PBEsol predicts that B2 AgCd has an average DOS within approximately ±0.4 eV of the Fermi level of 0.253 states/eV per atom.

HSE12s gives the Ag-Cu-In compound Ag$_{4}$CuIn (P3m1, no. 156) an average DOS within approximately ±0.4 eV of the Fermi level of 0.232 states/eV per atom.

MGGAC predicts that the point defect W$_{Sc}$ (12-fold site) in Sc-Pd-In compound Sc$_{4}$PdIn$_{3}$ (P4/mmm, no. 123) (dopant: W, 12.5%) has an average DOS within approximately ±0.4 eV of the Fermi level of 0.699 states/eV per atom.

rev-vdW-DF2 gives the Y-Pd-Cu-Ga compound Y$_{2}$Pd$_{4}$CuGa$_{3}$ (P-4m2, no. 115) an average DOS within approximately ±0.4 eV of the Fermi level of 0.542 states/eV per atom.

r2SCAN gives the neutral point defect V$_{S}$ in UPS (P4/nmm, no. 129) (24-atom supercell) an average DOS within approximately ±0.4 eV of the Fermi level of 0.881 states/eV per atom, a spin polarization near the Fermi level of 64.05 %, a net spin magnetisation per cell of 19.82 μB and a largest atomic spin magnetic moment of 2.384 μB.

AM05 gives Ni substituting for Rh in Rh2Pd (I4/mmm) (1 in 18) an average DOS within approximately ±0.4 eV of the Fermi level of 1.658 states/eV per atom, a spin polarization near the Fermi level of -0.15 %, a net spin magnetisation per cell of 3.47 μB and a largest atomic spin magnetic moment of 0.681 μB.

HSE06 predicts that the point defect Ni$_{Cu}$ in V-Cu-Al compound V$_{2}$CuAl (P4/mmm, no. 123) (sublattice concentration 1/8) has an average DOS within approximately ±0.4 eV of the Fermi level of 0.651 states/eV per atom.

PBEsol predicts that the point defect Lu$_{Yb}$ in C14 YbOs$_{2}$ (sublattice concentration 1/12) has an average DOS within approximately ±0.4 eV of the Fermi level of 2.780 states/eV per atom.

LAK predicts that Sr3MgO (Pm-3m) has an average DOS within approximately ±0.4 eV of the Fermi level of 0.643 states/eV per atom.

rVV10 predicts that the point defect As$_{S}$ (site 4 of 4) in tantalum tungsten molybdenum sulfide Ta$_{2}$WMoS$_{8}$ (Imm2, no. 44) (sublattice concentration 1/16) has an average DOS within approximately ±0.4 eV of the Fermi level of 0.527 states/eV per atom.

HSE06 gives the point defect Ta$_{Nb}$ in cubic BaNbO$_{3}$ (sublattice concentration 1/7) an average DOS within approximately ±0.4 eV of the Fermi level of 0.207 states/eV per atom.

r2SCAN gives the Ca-La-Zn-Ga compound Ca$_{2}$LaZn$_{2}$Ga$_{2}$ (R-3m, no. 166) an average DOS within approximately ±0.4 eV of the Fermi level of 0.493 states/eV per atom.